Task: estimate the r2SCAN+rVV10 result for polar orthorhombic (Pca21) HfO2 with In on 6.25% of the cation sites and compensating vacancies on 1.56% of the O sites (clamped to the polar phase's (001) plane at 0% biaxial strain, in its own lowest orientation, one quasi-random Hf30In2O63 cell) (remark: not checked against measurements).
Answer: calculated bandgap (counting any defect levels) 3.94 eV

Q: What does HSE06 on r2SCAN+rVV10 geometries give for rutile TiO2 with 1 Bi for Ti and 1 interstitial H in 16 formula units (lowest arrangement found, stress-free, space group P1) (remark: not checked against measurements; the rutile cell can't hold a distortion that may lower it)?
A: The calculated bandgap is 2.51 eV.

Task: estimate the HSE06 on r2SCAN+rVV10 geometries result for HfSSe (S/Hf/Se, bottom to top) atop monolayer HfS₂, AbC AcB stacking (anion positions in capital letters, lowest plane first, strained to remove the lattice mismatch) (remark: not checked against measurements).
Answer: calculated bandgap 1.36 eV

Task: estimate the LDA result for non-polar orthorhombic (Pbcn) HfO2 with S on 3.12% of the anion sites (σ = 0, Hf₃₂O₆₂S₂ supercell) (remark: not checked against measurements).
Answer: calculated bandgap (counting any defect levels) 3.27 eV

Q: What does LDA give for polar orthorhombic ZrO₂ (Pca2₁) with C on 1.56% of anion sites, charge-compensated by vacancies on 1.56% of O sites (σ = 0, Zr₃₂CO₆₂ supercell) (remark: not checked against measurements)?
A: The calculated bandgap (counting any defect levels) is 2.47 eV.

Q: What does HSE06 on r2SCAN+rVV10 geometries give for Hf₀.₇₅Zr₀.₂₅O₂:Ga (Pca2₁, 6.25% cation-site substitution, 1.56% of O sites vacant for charge balance) (fully relaxed Hf₂₃Zr₇Ga₂O₆₃ supercell, one special quasi-random structure) (remark: not checked against measurements)?
A: The calculated bandgap (counting any defect levels) is 5.20 eV.

Q: What does HSE06 on r2SCAN+rVV10 geometries give for GaN with dual cation substitution by Zn (8.33%) and Hf (8.33%) in the layered-hexagonal (h-BN-type) phase, layers held planar (in-plane cell vectors of the wurtzite phase's (0001) plane scaled by +2% biaxial strain, one special quasi-random Ga₄₀Zn₄Hf₄N₄₈ cell) (remark: this method missed its lab check)?
A: The calculated bandgap (counting any defect levels) is 2.60 eV.

Task: estimate the HSE06 on r2SCAN+rVV10 geometries result for tetragonal (P42/nmc) ZrO2 with Al on 12.5% of the cation sites and compensating vacancies on 3.12% of the O sites (clamped to the polar phase's (111) plane at -2% biaxial strain, in its own lowest orientation, one quasi-random Zr28Al4O62 cell) (remark: not checked against measurements; the tetragonal cell is distorted, and is tetragonal only on average).
Answer: calculated bandgap (counting any defect levels) 5.39 eV